{"formula": "PdAsP", "sg": "Cc", "xc": "r²SCAN", "εs": 21.2}
{"formula": "Br5 La1 Sr1", "sg": "P6₃/m", "xc": "r²SCAN", "atomic volume [Å^3/atom]": 31.6}